When Sn3IrY5 (space group Pnma) is calculated with r²SCAN, the volume per atom is 26.7 Å^3/atom.
We ran r2SCAN+U on WAs2O7 (space group C2) and found that its volumetric mass density is 5.05 g/cm³ and its energy relative to the most stable decomposition products is 71 meV/atom.
When Bi2Au5Sb4 (space group P-3m1) is calculated with LDA, the compression modulus is 88 GPa.
When NaBi3O3SICl (space group P21/m) is calculated with r2SCAN+rVV10, the volume per atom is 20.8 Å^3/atom.
When ordered CdSb0.125As1.875 (space group C2) (no spin) is calculated with r2SCAN+rVV10, the volume per atom is 25.3 Å^3/atom.
When Cs2SiTe3 (space group P42/m) is calculated with HSE06, the calculated Eg (direct) is 1.85 eV.
We ran r²SCAN on Li6CdGe3Te2Se4S4 (space group Pc) and found that its volumetric mass density is 3.69 g/cm³, its energy relative to the most stable decomposition products is 4 meV/atom and its cohesive energy is 3.33 eV per atom.
We ran B3LYP on BiRh15(BO3)16 (space group R-3) and found that its E_f is -1.85 eV per atom.